## ordered As2Te1.5Se1.5(100) slab [Cm]
r²SCAN+rVV10 results
remark: from the mean of two unlike faces
E_vac − E_CBM (semilocal DFT): 4.42 eV
semi-local DFT ionization potential (IP): 4.77 eV

## ordered AgTe1.5S0.5 [Cc]
HSE results
calculated band gap E_g: 1.64 eV

## Bi3FeO6 [Cmc21]
r²SCAN results
site magnetic moment (max.): 3.59 Bohr magnetons
magnetic polarization J: 0.00 T
FM stabilisation energy against the most favourable competing order: -6 meV per magnetic atom

## Fe5SiB2 [I4/mcm], (001) surface
RPBE results
H adsorption energy (RPBE): -0.228 eV

## MgGa(HPO4)(PO4)·2H2O [P21]
HSE results
calculated band gap E_g: 6.58 eV

## ordered CdTe0.2Se0.8 [P3m1], Zn_i
the study of a defect (r²SCAN+rVV10, against HSE06's band edges) results
formation energy of the defect with the Fermi level at mid-gap, under growth conditions that favour it: 1.03 eV
interstitial formation energy at mid-gap (elemental reference): 0.82 eV

## K2Ca2Si2O7 [C2/m]
r²SCAN+rVV10 results
modulus of rigidity (G): 36 GPa
Young's modulus: 95 GPa

## BaSrNiWO6 [F-43m]
r²SCAN+U results
volumetric mass density: 7.32 g/cc
energy above the convex hull of competing phases: 11 meV/atom

## AgRhS2 [P21/m]
HSE results
calculated band gap E_g: 1.62 eV

## Cu2CdSiTeSe3 [Cm]
r²SCAN results
formation energy from the elements: -0.40 eV per atom

## Ag16Zn8SnSi7O32 [P1]
r²SCAN results
bulk modulus: 110 GPa

## Li7Cd2 [P-3m1]
r²SCAN results
volume per atom: 18.5 Å^3/atom